According to r2SCAN+SOC, HfZr2NbN4(11-20) surface in R-3m, rhombohedral (slab thickness = 8.0 Å) has a work function of 3.25 eV.
According to HSE06, a (11-20) film of Co2Ni7 (about 8 Å thick ({211} on the underlying cubic axes), with Al for the outermost Ni) (remark: doubtful) has a work function of 4.35 eV.